K2SeF6 (space group P-3m1) by r2SCAN -> in-plane (ab) electron effective mass 1.3 m0, electron effective mass me* along the c direction 19 m0